Computed values

rVV10 predicts that a 2D sheet of MnCr2O8 (space group P-3) (N = 2 layers) has an electron affinity (EA) of 7.37 eV.